Computed values

wurtzite AlN with Ca on 8.33% of the cation sites and Ti on 8.33% of the cation sites, (0001) film at 0% biaxial strain, one quasi-random Al40Ca4Ti4N48 cell, single domain by r²SCAN+rVV10 (remark: not checked against measurements) → e33 piezoelectric coefficient 1.67 C m⁻², e31 piezoelectric coefficient -0.55 C m⁻², e15 piezoelectric coefficient -0.32 C m⁻², effective e31 of a clamped film -1.21 C m⁻²
zirconium-doped wurtzite Al0.75Sc0.25N (6.25% of the cation sites) with 2.08% compensating cation vacancies, (0001) film, ε_xx = ε_yy = -3%, single SQS cell (Al32Sc12Zr3N48), single ferroelectric domain by r²SCAN (remark: not checked against measurements) → C11 327 GPa, C12 175 GPa, C13 131 GPa, C33 271 GPa, C44 84 GPa
gas-phase reaction BMe2(SiMe3) → BMe2 + SiMe3 by a collision-limit estimate on PBE0-D3(BJ) (remark: not checked against measurements) → maximum possible log10 k∞ at 200 °C, k∞ in s⁻¹ -18.4, maximum possible log10 k∞ at 300 °C, k∞ in s⁻¹ -11.9, maximum possible log10 k∞ at 400 °C, k∞ in s⁻¹ -7.4
interstitial H in amorphous InGaZnO4 (cooled at 270 K/ps), 168-atom sample no. 5 by DD-PBE0 + transition-state theory with r²SCAN prefactors (remark: a learned potential made the glass; the activation energy is too high, to judge by measurements; the highest saddle's energy is only estimated) → Arrhenius E_a of defect diffusivity D, charge +1, 100–400 °C 0.99 eV, log10 of the Arrhenius prefactor of the diffusivity in cm²/s for charge +1 between 100 and 400 °C -1.6
boron interstitial in amorphous Ru50Ta50, atom relaxed after insertion at the largest voids, unweighted mean over sites by RPBE on r²SCAN geometries (remark: the same calculation in r2SCAN missed its lab check; a learned potential made the glass; single hops understate the barrier to diffusion) → activation energy of the lowest-barrier elementary jump 1.04 eV
gaseous RhS2, name: rhodium disulfide by ωB97X-D3(BJ) (remark: a ground state's spin is unsure; a species has a lower, rearranged form) → Rh(center)–S(ligand) distance 2.054 angstrom, S–Rh–S valence angle 106 °
gaseous Nb(NtBu)(NEtMe)3 by PBE0-D3(BJ) → shortest Nb-N distance, centre to ligand 1.756 angstrom, longest niobium-nitrogen distance from centre to ligand 2.000 angstrom, intrinsic atomic orbital (IAO) charge of the central Nb atom 1.35 e, q(Nb) of the central atom from Bader analysis 2.40 e
C [Fd-3m], interstitial Cu at the coherent twin boundary on (111), charge +1 by HSE06 on r²SCAN geometries (remark: not checked against measurements) → segregation energy at the lowest-energy site in the fault (negative = bound) -1.259 eV
HCl over fluorinated m-HfO2(001) (7.6 F_br per nm²), coverage 0.95 per nm², reacted: split into Cl (on Hf) and H (on O), 1 Cl-H bond opened by r²SCAN+rVV10 (remark: one of several forms of this termination; the surface is metastable, as it has a lower form) → shortest Cl(adsorbate)-Hf(surface) bond length 2.44 angstrom, shortest H(adsorbate)-O(surface) bond length 0.97 angstrom
MoCl2* dissociation to MoCl* + Cl* over the hexagonal MoSi2(10-11) surface with Si termination by RPBE//rev-vdW-DF2 (remark: this method puts whole depositions too far uphill; a bond is so stretched that an adsorbate may be little more than its pieces) → ΔE_rxn (species adsorbed separately) -0.29 eV
rutile (titanium dioxide), substitutional Cu on the Ti site, charge +2, spin 5/2, about C1 symmetry, nucleus: Cu with 6 O at 1.95 to 1.97 Å, part of the defect and with the most spin by r²SCAN on HSE06 geometries (remark: a lower, rearranged state exists) → atomic spin population (Voronoi partitioning) 1.032 electrons
a-InGaZnO (In:Ga:Zn = 2:3:1), O atom (bonded to 3 Ga; 3.58 Å from the defect) at interstitial H (charge -1; as a hydroxyl; nearest metals Zn at 2.5 Å, Ga at 2.5 Å, Ga at 2.6 Å, Ga at 2.8 Å and Ga at 3.2 Å) by LAK on r²SCAN geometries (remark: such values missed their lab check; a learned potential made the glass; metals trap two of the electrons, and in HSE06 such forms are almost never as stable as charge +1) → ¹⁷O NMR quadrupolar coupling parameter C_Q 5.02 MHz